Computed values

## As2STe2 (R-3m)
HSE06+D3 results
calculated min. direct gap: 0.84 eV
crystallographic density Dx: 6.14 g cm⁻³
energy above the convex hull of competing phases: 18 meV atom⁻¹

## AsLiO4Zn (Imma)
DFT-HSE06 results
calculated min. direct gap: 3.94 eV